compound, space group, system, method, mean distance to the nearest neighbour [Å], distance between the film's outermost nuclei [Å], shortest distance between two atoms [Å]
(110) LaLuN2 surface, P4/mmm, 5.0 Å film, DFT-LDA, 2.246, 2.731, 2.081
(110) TiSnSe4 surface, Imma, 10.4 Å film, DFT (PBEsol), 2.512, 8.648, 2.399